Q: What does r²SCAN give for tetragonal Hf$_4$CoP (space group P4/mcc, tetragonal)?
A: The average DOS within approximately ±0.4 eV of the Fermi level is 0.843 states/eV per atom.

Task: estimate the r2SCAN+rVV10 result for rhombohedral Nb$_4$WSe$_{10}$ (space group R3m, rhombohedral) ((0001) plane strained biaxially by +1.5%).
Answer: calculated energy band gap 0.00 eV

Q: What does GGA-PBEsol give for tetragonal AgCrRh$_2$ (space group P4/mmm, tetragonal)?
A: The formation energy is 0.04 eV per atom.

Q: What does GGA-PBEsol give for rhombohedral Ta$_3$WS$_6$ (space group R3, rhombohedral) (uniaxial strain ε = +0.8% along [11$\bar{2}$0])?
A: The cell volume per atom is 17.1 Å3/atom.

Task: estimate the PET-OMAD-S (machine-learned potential) result for monoclinic PbSn$_5$Se$_6$ (space group C2/m, monoclinic).
Answer: formation energy -0.46 eV per atom

Task: estimate the GGA-PBEsol result for orthorhombic W$_2$Co$_3$PtNi$_2$ (space group Pmm2, orthorhombic).
Answer: frequency of the lowest Γ-point optical mode (negative values denote imaginary frequencies) 99.86 1/cm

Task: estimate the r²SCAN result for tetragonal Pd$_2$Ni$_2$GeTi (space group P4mm, tetragonal).
Answer: average DOS within approximately ±0.2 eV of the Fermi level 0.374 states/eV per atom

Q: What does r2SCAN+rVV10 give for tetragonal Cd$_3$LaZr$_2$ (space group P4/mmm, tetragonal) (using the Mg$_3$LaZr$_2$ cell parameters)?
A: The average DOS within approximately ±0.2 eV of the Fermi level is 0.960 states/eV per atom.

Task: estimate the GGA-PBEsol result for Ir6NiRu (space group Cmmm) (-1.2% biaxial strain in the (001) plane) (remark: doubtful: the average over energy may be far from the value at the Fermi level itself, and can even change the other way).
Answer: average DOS within approximately ±0.2 eV of the Fermi level 1.104 states/eV per atom

Task: estimate the GGA-PBEsol result for trigonal In$_4$Bi (space group P$\bar{3}$m1, trigonal).
Answer: average DOS within approximately ±0.2 eV of the Fermi level 0.420 states/eV per atom

Task: estimate the LAK result for hexagonal Pt$_2$Si$_3$ (space group P6$_3$/mmc, hexagonal) ((10$\bar{1}$0)-plane biaxial strain: +3%, cell clamped out of plane).
Answer: average DOS within approximately ±0.2 eV of the Fermi level 0.280 states/eV per atom

Q: What does HSE give for monoclinic ordered HgTe$_{0.375}$Se$_{0.625}$ (space group Cm, monoclinic) (remark: doubtful: it includes the strain energy of another functional's geometry)?
A: The formation energy is -0.20 eV per atom.

Q: What does SCAN+rVV10 give for trigonal InAl$_3$P$_3$As (space group P3m1, trigonal)?
A: The formation energy is -0.57 eV per atom.

Task: estimate the vdW-DF2 result for tetragonal YAu$_4$Ag$_2$ (space group I4/mmm, tetragonal) ((001) plane strained biaxially by -1%).
Answer: calculated energy band gap 0.00 eV

Q: What does HSE give for ScNb3C2P2 (space group P3m1) (-0.5% uniaxial strain along [1-100])?
A: The calculated energy band gap is 0.00 eV.

As measured, unstrained ScSi (Cmcm) has a band gap of 0 eV (metallic, no gap).
Task: estimate the HSE result for CrB-type ScSi (space group Cmcm) (+2% biaxial strain in the (100) plane).
Answer: calculated energy band gap 0.00 eV